First-principles data

DFT (PBE) gives a neutral barium monovacancy (V_Ba) (site 1 of 2) in monoclinic Ba2MnO3 [C2/c] (supercell size: 24 atoms) (remark: not the ground state) an average outward relaxation of the first-neighbor shell around the defect of 0.243 Å and a largest host-atom relaxation distance of 0.531 Å.
r2SCAN meta-GGA gives a neutral tantalum monovacancy (V_Ta) in trigonal tantalum digermanide [P3212] (supercell size: 27 atoms) an average outward relaxation of the first-neighbor shell around the defect of -0.058 Å and a largest host-atom relaxation distance of 0.148 Å.
DFT (PBEsol) predicts that a neutral Mg vacancy (next to 12 Cu, 2 Mg and 2 Pd) in Mg3PdCu8 [P-4m2] (24-atom cell) has an average outward relaxation of the first-neighbor shell around the defect of -0.017 Å and a largest host-atom relaxation distance of 0.180 Å.
DFT (PBE) gives neutral zinc on the phosphorus site (Zn_P) in chalcopyrite zinc germanium phosphide (supercell size: 32 atoms) an average outward relaxation of the first-neighbor shell around the defect of 0.134 Å and a largest host-atom relaxation distance of 0.275 Å.
DFT (PBE) predicts that a neutral nitrogen monovacancy (V_N) in trigonal Ga3Al2InN3P3 [P31m] (supercell size: 36 atoms) has an average outward relaxation of the first-neighbor shell around the defect of 0.013 Å and a largest host-atom relaxation distance of 0.555 Å.
DFT (PBE) predicts that a neutral nitrogen monovacancy (V_N) (next to 2 Al and 4 Sc) in monoclinic ordered Sc0.75Al0.25N [C2/m] (supercell size: 32 atoms) has an average outward relaxation of the first-neighbor shell around the defect of 0.080 Å and a largest host-atom relaxation distance of 0.120 Å.
DFT (PBE) gives a neutral germanium monovacancy (V_Ge) (next to 3 Ge and 1 Si) in trigonal ordered Ge0.75Si0.25 [P3m1] (supercell size: 36 atoms) an average outward relaxation of the first-neighbor shell around the defect of -0.320 Å and a largest host-atom relaxation distance of 0.356 Å.
DFT (PBE) predicts that a neutral antimony monovacancy (V_Sb) (site 5 of 5) in monoclinic ordered In0.4Ga0.6Sb [Cm] (supercell size: 30 atoms) has an average outward relaxation of the first-neighbor shell around the defect of -0.298 Å and a largest host-atom relaxation distance of 0.755 Å.
r2SCAN meta-GGA predicts that a neutral cobalt monovacancy (V_Co) in tetragonal CoNiSi4 [P4/mmm] (supercell size: 24 atoms) has an average outward relaxation of the first-neighbor shell around the defect of -0.011 Å and a largest host-atom relaxation distance of 0.221 Å.
r2SCAN meta-GGA gives neutral magnesium on the yttrium site (Mg_Y) (next to 12 Y) in hexagonal MgY [P-6m2] (supercell size: 24 atoms) an average outward relaxation of the first-neighbor shell around the defect of -0.032 Å and a largest host-atom relaxation distance of 0.079 Å.
DFT (PBEsol) gives a neutral Hf vacancy in HfTaC2 [P4/mmm] (32-atom cell) an average outward relaxation of the first-neighbor shell around the defect of 0.033 Å and a largest host-atom relaxation distance of 0.046 Å.
DFT (PBEsol) gives neutral aluminum on the lanthanum site (Al_La) in rhombohedral LaYAl2O6 [R32] (supercell size: 40 atoms) an average outward relaxation of the first-neighbor shell around the defect of -0.487 Å and a largest host-atom relaxation distance of 0.487 Å.
PBE+D3(BJ) gives a neutral bismuth monovacancy (V_Bi) (5-fold site) in β-bismuth monoiodide [C2/m] (supercell size: 24 atoms) an average outward relaxation of the first-neighbor shell around the defect of -0.116 Å and a largest host-atom relaxation distance of 1.280 Å.
r2SCAN meta-GGA gives a neutral oxygen monovacancy (V_O) (next to 2 Si and 1 Ti) in orthorhombic TiGeSi2O8 [Immm] (supercell size: 36 atoms) an average outward relaxation of the first-neighbor shell around the defect of 0.289 Å and a largest host-atom relaxation distance of 0.380 Å.
DFT (PBE) gives neutral tellurium on the sulfur site (Te_S) in monoclinic ordered GeS0.5Te0.5 [Cm] (supercell size: 36 atoms) an average outward relaxation of the first-neighbor shell around the defect of 0.192 Å and a largest host-atom relaxation distance of 0.217 Å.
DFT (PBEsol) gives a neutral silicon monovacancy (V_Si) in rhombohedral strontium disilicide [R-3m] (supercell size: 36 atoms) an average outward relaxation of the first-neighbor shell around the defect of 0.150 Å and a largest host-atom relaxation distance of 0.170 Å.
DFT (PBEsol) gives a neutral silicon monovacancy (V_Si) (next to 1 Ge and 3 Si) in orthorhombic ordered Ge0.25Si0.75 [Cmcm] (supercell size: 32 atoms) an average outward relaxation of the first-neighbor shell around the defect of -0.258 Å and a largest host-atom relaxation distance of 0.425 Å.
DFT (PBEsol) predicts that a neutral nitrogen monovacancy (V_N) in cubic Cs2LiIrC6N6 [Fm-3m] (supercell size: 32 atoms) (remark: doubtful: the cell's symmetry or starting geometry may have kept it from a lower structure) has an average outward relaxation of the first-neighbor shell around the defect of -0.110 Å and a largest host-atom relaxation distance of 0.281 Å.
DFT (PBE) predicts that neutral silver on the aluminum site (Ag_Al) in hexagonal AgAl [P-6m2] (supercell size: 36 atoms) has an average outward relaxation of the first-neighbor shell around the defect of 0.013 Å and a largest host-atom relaxation distance of 0.081 Å.
DFT (PBE) gives a neutral arsenic monovacancy (V_As) (next to 3 Ga and 1 In) in rhombohedral ordered In0.5Ga0.5As0.75Sb0.25 [R3m] (supercell size: 32 atoms) an average outward relaxation of the first-neighbor shell around the defect of -0.104 Å and a largest host-atom relaxation distance of 0.798 Å.
DFT (PBEsol) gives neutral phosphorus on the arsenic site (P_As) (site 4 of 4) in monoclinic ordered GaP0.2As0.8 [Cm] (supercell size: 30 atoms) an average outward relaxation of the first-neighbor shell around the defect of -0.066 Å and a largest host-atom relaxation distance of 0.067 Å.
DFT (PBEsol) gives a neutral cadmium monovacancy (V_Cd) (site 3 of 3) in trigonal Cd3Zn3S4Se2 [P3m1] (supercell size: 36 atoms) an average outward relaxation of the first-neighbor shell around the defect of -0.246 Å and a largest host-atom relaxation distance of 0.303 Å.
r2SCAN meta-GGA gives a neutral calcium monovacancy (V_Ca) in novgorodovaite (CaCH2O3Cl) (supercell size: 32 atoms) an average outward relaxation of the first-neighbor shell around the defect of 0.066 Å and a largest host-atom relaxation distance of 0.911 Å.
DFT (PBEsol) gives a neutral Pb-on-Ni antisite in Hf4Ni4PbSi3 [P-43m] (24-atom cell) an average outward relaxation of the first-neighbor shell around the defect of 0.278 Å and a largest host-atom relaxation distance of 0.560 Å.
DFT (PBE) predicts that a neutral zirconium monovacancy (V_Zr) in orthorhombic ordered Zr0.5Ti0.5Si [Pmc21] (supercell size: 32 atoms) has an average outward relaxation of the first-neighbor shell around the defect of -0.123 Å and a largest host-atom relaxation distance of 0.162 Å.
DFT (PBE) predicts that a neutral Mn vacancy (11-fold site) in Mn3P2 [C2/m] (30-atom cell) has an average outward relaxation of the first-neighbor shell around the defect of -0.012 Å and a largest host-atom relaxation distance of 0.213 Å.
DFT (PBE) gives neutral germanium on the silicon site (Ge_Si) (site 3 of 3) in rhombohedral ordered Ge0.7Si0.3 [R3m] (supercell size: 40 atoms) an average outward relaxation of the first-neighbor shell around the defect of 0.039 Å and a largest host-atom relaxation distance of 0.047 Å.
DFT (PBEsol) gives a neutral tungsten monovacancy (V_W) (next to 4 C and 2 N) in orthorhombic CrW3C2N2 [Fmm2] (24-atom supercell, -2.4% in-plane biaxial strain, (001)-oriented in the ordered crystal's frame) an average outward relaxation of the first-neighbor shell around the defect of 0.010 Å and a largest host-atom relaxation distance of 0.101 Å.
DFT (PBE) gives a neutral magnesium monovacancy (V_Mg) in magnesium oxide (supercell size: 32 atoms) an average outward relaxation of the first-neighbor shell around the defect of 0.102 Å and a largest host-atom relaxation distance of 0.102 Å.
DFT (PBE) predicts that a neutral germanium monovacancy (V_Ge) (site 1 of 3) in monoclinic ordered Si0.5Ge0.375Sn0.125 [Pm] (32-atom supercell, +0.75% in-plane biaxial strain, (100)-oriented in the ordered crystal's frame) has an average outward relaxation of the first-neighbor shell around the defect of -0.480 Å and a largest host-atom relaxation distance of 2.035 Å.
DFT (PBEsol) predicts that a neutral arsenic monovacancy (V_As) in orthorhombic Ga3AsSb2 [Imm2] (supercell size: 30 atoms) has an average outward relaxation of the first-neighbor shell around the defect of -0.253 Å and a largest host-atom relaxation distance of 0.564 Å.
DFT (PBE) predicts that a neutral tantalum monovacancy (V_Ta) in trigonal TaTi3N4 [P-3m1] (supercell size: 32 atoms) has an average outward relaxation of the first-neighbor shell around the defect of 0.045 Å and a largest host-atom relaxation distance of 0.222 Å.